Within r²SCAN, P42/nmc tetragonal ZrO₂, Ca on 3.12% of cation sites, compensating O vacancies on 1.56% of O sites (lattice-matched to the polar phase's (111) plane under +2% biaxial strain, own minimum-energy orientation, cation disorder from a single Zr₃₁CaO₆₃ SQS) (remark: not checked against measurements; the tetragonal cell is distorted, and is tetragonal only on average) is found to have a one third of the trace of the optical dielectric tensor of 4.96. Within PBEsol, Ag at a Σ = 13 (320)[001] symmetric tilt GB in face-centred cubic Cu (one impurity atom per 0.69 nm²) (remark: only its sign in r2SCAN was checked against measurements) is found to have a free-surface minus interface segregation energy per solute atom (Rice-Wang, negative = embrittling), with the solute at its as-cleaved surface site of -0.07 eV. Within r²SCAN+rVV10//rev-vdW-DF2, CHCHCHCHCCHC(a) → CHCHCCHC(a) + C₂H₂(a) on the rhodium (111) surface (remark: the same calculation in rev-vdW-DF2 missed its lab check; the slab's lower magnetic state isn't used) is found to have a transition-state energy relative to the adsorbed reactant of 1.17 eV. The reaction ZrBr3* + F* + SiBr4(g) → ZrBr4* + SiFBr3(g) at a top Zr atom (originally bonded to 6 F) on ZrF₄(100) in the β phase (in-plane supercell area: 1.54 nm2) was studied in r²SCAN+rVV10 (remark: not checked against measurements; a state may be metastable), where its energy of reaction for ligand uptake equals 0.41 eV. Within r²SCAN with semicore states, an O atom (bonded to 3 In and 1 Ga at 1.92 to 2.32 Å) in amorphous In-Ga-Zn-O (In:Ga:Zn = 2:1:1) (quenched sample no. 2, free of defects) (remark: such values missed their lab check; a learned potential made the glass) is found to have a ¹⁷O quadrupole coupling C_Q (eQV_zz/h) of -2.33 MHz. the aqueous cleavage of the P-O bond of PO(OH)2-OPO(OH)2 (a cluster model of phosphosilicate glass) by OH⁻ (3 further explicit waters, etchant at 1 mol/L, dissociative path) was studied in ωB97M-V/SMD//B3LYP-D4 (remark: this method missed its lab check; the change with temperature is unreliable), where its maximum Gibbs energy rise from the reactants or any minimum to a later transition state at 80 °C equals 108.9 kJ/mol and its per-bond log10 TST rate (rate in s⁻¹) for 1 M etchant at T = 80 °C equals -3.2. the [Ni(H₂O)₆]³⁺ complex in water (octahedral, spin multiplicity 2) was studied in ωB97M-V/SMD//B3LYP-D4 with no outer waters, where its energy of the highest occupied molecular orbital equals -12.352 eV, its energy of the lowest unoccupied molecular orbital (which may be diffuse) equals -4.164 eV, its ΔE_solv (continuum model) equals -2041.7 kJ/mol and its electric dipole moment μ (centre-of-mass origin) equals 0.01 D. Within optB88-vdW//rev-vdW-DF2, the reaction Al(dmap)I2* → AlI2* + dmap* on Al/Ni-terminated NiAl(110) (dmap: 1-dimethylamino-2-propoxide) (remark: the same calculation in rev-vdW-DF2 missed its lab check; the barrier may be far too high, as the path may not begin at the reactant's lowest pose; DFT didn't follow the whole path) is found to have an Ea,app (from the gas-phase reactant) of -0.81 eV. Within HSE06, a complex of a nitrogen interstitial defect and a substitutional germanium impurity in diamond cubic Si (charge 0, spin 1/2, about Cs symmetry, nucleus: N with 3 Si at 1.73 to 1.77 Å, part of the defect, 1.73 Å from the atom with the most spin) (remark: rough, as it's sensitive to the k-mesh) is found to have a smallest-magnitude principal value of the ¹⁴N hyperfine tensor of 4.21 MHz, a ¹⁴N HFC principal value Aii (second largest in magnitude) of 4.42 MHz, a ¹⁴N HFC tensor principal value of greatest magnitude of 7.55 MHz and a part of the ¹⁴N hyperfine constant a_iso due to core-electron spin polarization of -0.66 MHz. Within PBEsol, monoclinic (P21/c) HfO2 with La on 6.25% of the cation sites, Si on 3.12% of the cation sites and compensating vacancies on 1.56% of the O sites (stress-free, one quasi-random Hf29La2SiO63 cell) (remark: not checked against measurements) is found to have a one third of the trace of the optical dielectric tensor of 4.84. Within HSE06-D3(BJ)//r²SCAN+rVV10, the reaction NH3(g) + CH3* → NH2* + CH4(g) (exchange with a surface group; the molecule's H atom bonds to the surface group's C atom, and the rest of the molecule stays on the surface) at a surface Ga atom on otherwise hydrogen-terminated GaN(0001) surface with one substitutional aluminum atom on the nearest same-sublattice top-layer site not bonded to the reaction site (0.75 ML H coverage, H on an adjacent Ga, 1.05 nm² surface cell) (remark: not checked against measurements; includes a rearrangement after desorption) is found to have a product desorption energy of -0.13 eV. Within transition-state theory on rev-vdW-DF2 on r²SCAN+rVV10 geometries, one Ne atom in methyl-terminated OSG (SiCOH) with Me/Si = 1.0 (Si₂₂C₂₂O₃₃H₆₆ cell) (remark: not checked against measurements; the glass is a bond-switching model; uncertain by an order of magnitude or more; a real film may be far more permeable; in some cells the gas only turns or shifts at the saddle, or what the saddle joins is unconfirmed, or the barrier is only a lower bound for its path, or one of the path's saddles is unconfirmed, so the barrier may be too low) is found to have a log10 permeability in mol/(m s Pa) at 25 °C (dilute-gas limit, median of 5 cells) of -17.4, a log10 permeability in mol/(m s Pa) at 200 °C (dilute-gas limit, median of 5 cells) of -15.9 and a log10 permeability in mol/(m s Pa) at 400 °C (dilute-gas limit, median of 5 cells) of -15.1. Within HISS + transition-state theory with a kT/h prefactor, O vacancy in the vicinity of the a-Al₂O₃/a-HfO₂ interface (0.1 Å into the amorphous Al2O3 from interface 1, total charge +1, reaction: H in the O vacancy → the vacancy + H on a nearby anion) (remark: one path at one site in one model; not checked against measurements) is found to have a decadic logarithm of the forward rate constant in 1/s, corrected for zero-point energy, at 125 °C of -19.7, a decadic logarithm of the forward rate constant in 1/s, corrected for zero-point energy, at 400 °C of -6.2, a zero-point-corrected log10 of the reverse reaction rate in s⁻¹ at 125 °C of 10.4 and a zero-point-corrected log10 of the reverse reaction rate in s⁻¹ at 400 °C of 11.7. the gas-phase reaction GaCl3(SMe2) → GaCl3 + Me2S was studied in a collision-limit estimate on PBE0-D3(BJ) (remark: not checked against measurements), where its upper limit of log10 k∞ (k∞ in s⁻¹) at 200 °C equals 5.3, its upper limit of log10 k∞ (k∞ in s⁻¹) at 300 °C equals 7.5 and its upper limit of log10 k∞ (k∞ in s⁻¹) at 400 °C equals 9.0. Within HSE06 on r²SCAN geometries, a Zn atom (bonded to 5 O; to 4 O without the defect; 3.78 Å from the defect) at interstitial H (charge +1; as a hydroxyl; nearest metals Zn at 2.3 Å, Ga at 2.5 Å, Zn at 2.5 Å, In at 2.6 Å and Zn at 2.9 Å) in amorphous In-Ga-Zn-O (In:Ga:Zn = 1:1:4) (remark: such values missed their lab check; a learned potential made the glass; includes a lasting rearrangement of the glass) is found to have a ⁶⁷Zn quadrupole coupling constant (C_Q) of 18.5 MHz. The removal of one surface atom as SiCl4(g) on (010) surface of NiSi (indexed in Pnma with b as the shortest axis), initially clean, following adsorption of 7.1 chlorine atoms per nm² (in-plane supercell area: 1.13 nm2) was studied in RPBE//r²SCAN+rVV10 (remark: not checked against measurements; a rebuilt layer, which a real surface needn't reach; an upper bound; the starting surface has a lower form), where its ΔE_removal at the most favorable site found, with any ligands drawn from the surface equals 0.84 eV.